DFT results

| crystal | space group | case | method | lattice constant a [Å] | lattice constant c [Å] | density [g/cm³] | mean distance to the nearest neighbour [Å] | shortest distance from S to its first shell of neighbours [Å] | longest distance from S to its first shell of neighbours [Å] |
|---|---|---|---|---|---|---|---|---|---|
| TiReS3Se | P3m1 | at 3 GPa | PBE+D3(BJ) | 3.253 | 11.42 | 6.495 | 2.409 | 2.381 | 2.391 |